DFT results

Compound & Case & Method & Remark & Critical defect concentration for a 10% drop in κ$_{L}$ at 300 K [cm⁻³] & Critical defect concentration for a 50% drop in κ$_{L}$ at 300 K [cm⁻³] \\
\hline
3C-CSi & $\mathrm{Ta_{C}}$ center, charge +1, Ta relaxed off the site, no free-carrier scattering & HSE06 (partly with r2SCAN force constants) + T-matrix and Boltzmann transport & the same calculation in r2SCAN missed its lab check on dopants that give free carriers; the defect's scattering is probably a little low; may not be converged in the phonon mesh; from a small supercell, whose images affect the defect strongly & 1e+18 & 2e+19 \\